DFT results

[PBEsol] Cu3In2GaO6 (space group C2/m), on the lattice of Cu3In2AlO6: average nearest-neighbor distance = 1.884 Å, average nearest-neighbor distance at the 6-coordinate Ga site = 2.007 Å
[r²SCAN] Sc2TaNbO8 (space group P2), shear strain of +2.25% between the [010] and [100] directions: average nearest-neighbor distance = 1.948 Å, shortest O–neighbor distance in the first coordination shell = 1.873 Å, longest O bond length in the first coordination shell = 2.231 Å
[PBEsol] ZnRuP2 (space group R3m), with the lattice vectors of CdRuP2: average nearest-neighbor distance = 2.309 Å, average nearest-neighbor distance at the 4-coordinate Zn site = 2.439 Å
[LDA] GeSi7 (space group R3m), under biaxial strain of -4.5% in the (0001) plane, other dimensions fixed: average nearest-neighbor distance = 2.277 Å, shortest Ge–neighbor distance in the first coordination shell = 2.291 Å, longest Ge bond length in the first coordination shell = 2.332 Å
[PBEsol] SrFe2P2 (space group I4/mmm), on the lattice of SrFe2As2: average nearest-neighbor distance = 2.436 Å, average nearest-neighbor distance at the 4-coordinate P site = 2.220 Å
[r²SCAN] YNbO4 (space group P21) (remark: doubtful): average nearest-neighbor distance = 2.015 Å, shortest O–neighbor distance in the first coordination shell = 1.907 Å
[PBE] thiospinel Co3S4, shear strain of +3.6% between the [110] and [001] directions: average nearest-neighbor distance = 2.164 Å, shortest Co–neighbor distance in the first coordination shell = 2.123 Å, longest Co bond length in the first coordination shell = 2.259 Å
[PBE] AlIn4GaS6, sheet: average nearest-neighbor distance = 2.421 Å, thickness between the outermost atoms = 4.980 Å, unit-cell parameter a = 6.622 Å, average nearest-neighbor distance at the 3-coordinate S site = 2.484 Å